C (space group Fd3̄m), substitutional copper, charge +1, spin 1, about C3v symmetry, nucleus: C with 4 C at 1.54 to 1.56 Å, 2.95 Å from the atom with the most spin, mean of 3 alike
functional: r2SCAN on HSE06 geometries
net spin on the atom (in its Voronoi cell): 0.012 electrons

interstitial hydrogen in amorphous Ga₂O₃, mean over samples
functional: DD-PBE0 + transition-state theory with r2SCAN prefactors
remark: a learned potential made the glass; the activation energy is too high, to judge by measurements
log10 of the defect's diffusivity in cm²/s (at 100 °C, Fermi level at the conduction band minimum, with trapping at charge -1): -33.9
log10 of the defect's diffusivity in cm²/s (at 200 °C, Fermi level at the conduction band minimum, with trapping at charge -1): -27.0
log10 of the defect's diffusivity in cm²/s (at 300 °C, Fermi level at the conduction band minimum, with trapping at charge -1): -22.4
log10 of the defect's diffusivity in cm²/s (at 400 °C, Fermi level at the conduction band minimum, with trapping at charge -1): -19.3

Ru (space group P63/mmc), free-standing 0.23 nm thick (10-10) film, 2 atomic layers, both faces Ru-terminated and cut 0.78 Å above the next layer, 300 K, current along [0001]
functional: PBEsol on rescaled r2SCAN geometries
remark: not checked against measurements; the relaxation wasn't fully converged
ballistic conductance per width (Fermi level shifted by -0.2 eV): 5.47 G₀/nm
ballistic conductance per width (Fermi level shifted by -0.1 eV): 6.04 G₀/nm
ballistic conductance per width (Fermi level shifted by +0.1 eV): 6.04 G₀/nm
ballistic conductance per width (Fermi level shifted by +0.2 eV): 6.09 G₀/nm

loss of one Bi atom from Bi(SH) to give SH in the gas phase
functional: B2GP-PLYP-D3(BJ)//ωB97X-D3(BJ)
remark: not checked against measurements
bond dissociation energy at 0 K: 2.26 eV

an O vacancy in amorphous In-Ga-Zn oxide (In:Ga:Zn = 2:3:1)
functional: HISS
remark: a learned potential made the glass; not checked against measurements
standard deviation over sites of the lowest single-hop barrier (charge +2, the vacancy moves): 0.52 eV

wurtzite GaN (space group P63mc), Ni on Ga's site, charge -1, spin 1, about C1 symmetry, nucleus: Ga with 4 N at 1.90 to 1.96 Å, 3.21 Å from the atom with the most spin
functional: r2SCAN on HSE06 geometries
quadrupole coupling eQVzz/h of ⁶⁹Ga: -13.7 MHz
net spin on the atom (in its Voronoi cell): -0.001 electrons

gaseous In(OiPr)2, name: diisopropoxoindium
functional: r2SCAN-D4//ωB97X-D3(BJ)
remark: not checked against measurements; the ion is at best metastable
adiabatic ionization energy: 6.91 eV

MoO₂ adsorbate on the Si termination of hexagonal MoSi₂(101̄1)
functional: rev-vdW-DF2
remark: this method missed its lab check on binding energies
harmonic free energy of adsorption at 10 Pa (200 °C): -4.52 eV
harmonic free energy of adsorption at 10 Pa (300 °C): -4.22 eV
harmonic free energy of adsorption at 10 Pa (400 °C): -3.93 eV

zircon (ZrSiO₄), zirconium vacancy, charge +1, spin 1/2, about C1 symmetry, nucleus: Zr with 8 O at 2.09 to 2.30 Å, 4.21 Å from the atom with the most spin
functional: DD-PBE0 on HSE06 geometries
remark: the state is in doubt
quadrupole coupling eQVzz/h of ⁹¹Zr: -27.0 MHz
net spin on the atom (in its Voronoi cell): 0.000 electrons

amorphous TiO₂ with 4.1 OH/nm², reaction O-H* + Hf(NMe2)4 → O-Hf(NMe2)3* + HNMe2 (Hf(NMe2)4 = tetrakis(dimethylamido)hafnium) at a full inhibitor layer of bis(dimethylamino)dimethylsilane (bound by SiMe2(NMe2)2 + H* → SiC4H12N* + C2H7N; 2.0 per nm²), A = 1.46 nm², P = 10 Pa
functional: transition-state theory on optB88-vdW//r2SCAN+rVV10
remark: not checked against measurements; from a constrained structure, not a true saddle; one patch of a glass that a learned potential made; the true top may be higher; with estimated vibrations
Arrhenius activation energy of the reaction from the adsorbed state (250 °C): 0.69 eV
log10 of the rate constant of the reaction from the adsorbed state in s⁻¹ (250 °C): 2.6
log10 of the reverse rate constant in s⁻¹ (250 °C): 1.1
log10 of the reaction probability per collision (250 °C): -6.4

interstitial H in amorphous In-Zn oxide (In:Zn = 2:1)
functional: HSE06 (relaxed in HSE06)
remark: a learned potential made the glass; not checked against measurements; leaves out levels buried in the valence band; some of its traps are shallow in r2SCAN, and may ionise in a larger cell
standard deviation over sites of the filled Kohn-Sham defect level (charge -1, as a hydroxyl beside two trapped electrons): 0.32 eV

gaseous HfCp2F2⁺, doublet, cation of: bis(cyclopentadienyl)difluorohafnium
functional: ωB97X-D3(BJ)
shortest Hf-C distance (center to ligand): 2.456 Å
longest Hf-C distance (center to ligand): 2.641 Å
Hf-F distance (center to ligand): 1.908 Å
Cp-Hf-Cp angle: 118 degrees
smallest Cp-Hf-F angle: 106 degrees
largest Cp-Hf-F angle: 112 degrees